DFT results

formula  system  functional  remark  result
Al(EtCp)(CH3)2 adsorbed on Al-terminated RuAl(100)  -  rev-vdW-DF2  this method missed its lab check  adsorption energy (negative if bound) -1.78 eV; formation energy (against Al(s), CH4(g) and H2(g)) 6.42 eV
N2O on Ge(100)-(2×1) with each dimer atom capped by a single H  associative (non-dissociative) adsorption at 0.78 nm⁻²  rev-vdW-DF2//r2SCAN+rVV10  not checked against measurements  adsorption energy (negative if bound) -0.15 eV
NH3 adsorbate on Rh(111)  -  optB88-vdW//rev-vdW-DF2  the same calculation in rev-vdW-DF2 missed its lab check  adsorption energy (negative if bound) -1.13 eV
N/Ti-terminated TiN(100) with adsorbed CH3CH(CH3)OH  -  r2SCAN+rVV10//rev-vdW-DF2  the same calculation in rev-vdW-DF2 missed its lab check  adsorption energy (negative if bound) -0.94 eV; formation energy (against CH4(g), H2O(g) and H2(g)) 1.43 eV
HfCl4 adsorbed on hydroxylated anatase TiO2(001) with 4.7 × 10¹⁴ terminal OH per cm²  associative (non-dissociative) adsorption at 0.78 nm⁻²  RPBE-D3//r2SCAN+rVV10  not checked against measurements; the real surface's reconstruction is left out  adsorption energy (negative if bound) -0.51 eV
AlMe2Cl adsorbed on a free monolayer of MoS2  associative (non-dissociative) adsorption at 0.72 nm⁻²  HSE06-D3//r2SCAN+rVV10  not checked against measurements; counts from the monomer, though the vapour can be largely dimers  adsorption energy (negative if bound) -0.84 eV
MoOF2 adsorbed on Mo(110) with an O precoverage of 10.7 nm⁻²  surface cell area 1.12 nm²  optB88-vdW//rev-vdW-DF2  the same calculation in rev-vdW-DF2 missed its lab check on clean surfaces; the layer rearranges into a higher form than its reference, and a lower one may exist; an adsorbed state may be short-lived; the layer has a lower arrangement that the search missed  adsorption energy (negative if bound) -2.96 eV; change in adsorption energy from the clean surface (positive if weaker) 1.48 eV
SiH3(NiPr2) adsorbate on non-crystalline HfO2 with an areal density of 6.7 OH groups per nm²  associative (non-dissociative) adsorption at 0.84 nm⁻²  HSE06-D3//r2SCAN+rVV10  not checked against measurements; one small patch, and a learned potential made the glass  adsorption energy (negative if bound) -1.21 eV